r2SCAN shifted to the HSE06 gap gives Ba$_{2}$YBiO$_{6}$ in C2/m, #12 a static index of refraction (electronic only) of 2.01, an optical dielectric constant of 4.06, an index of refraction n for 589 nm light of 2.06, an optical birefringence (λ → ∞) of 0.013, a birefringence at a wavelength of 589 nm of 0.014 and a ν$_{d}$ of 27.